{"formula": "hydroxylated monoclinic HfO2(-111), with 2.3 terminal OH and 2.3 bridging OH per nm²", "case": "Br atom (bonded to Si) of intact adsorbed SiBr4, coverage 0.76 per nm²", "xc": "PBEsol ΔSCF on r²SCAN+rVV10 geometries", "remark": "not checked against measurements; partly dissociated, with a bond stretched by over 18%; at best metastable, as a reacted form is lower", "Br 3d5/2 core-electron binding energy shift (ΔCEBE) relative to Br bound to Si in an isolated SiBr4 molecule [eV]": -2.66}
{"formula": "H–Si(111) (one Si–H bond per top-layer atom)", "case": "Br atom (bonded to Si of the surface; one of 2 alike) of reacted Br2 (split into 2 × Br (on Si)), 0.87 nm⁻² coverage", "xc": "PBEsol ΔSCF on r²SCAN+rVV10 geometries", "remark": "not checked against measurements; other products may be lower", "Br 3d5/2 core-level shift (CLS) from Br bonded to Br in the free Br2 molecule [eV]": -3.52}
{"formula": "a-Si2N2O carrying 1.7 NH2, 3.4 OH and 3.4 NH groups per square nanometre", "case": "Br atom (no bond to the surface; accepting 3 H bonds from N, accepting an H bond from O) of reacted HBr (split into Br (with no bond to the surface) and H (on N)), 0.85 nm⁻² coverage", "xc": "HSE06 ΔSCF on r²SCAN+rVV10 geometries", "remark": "not checked against measurements; one small patch, and a learned potential made the glass; the surface is metastable, as it has a lower form; other products may be lower", "Br 3d5/2 core-electron binding energy shift (ΔCEBE) relative to Br bound to H in an isolated HBr molecule [eV]": -5.02}